[PBEsol] ReSSe, two-dimensional crystal (remark: without LO-TO splitting): top optical phonon = 379 cm⁻¹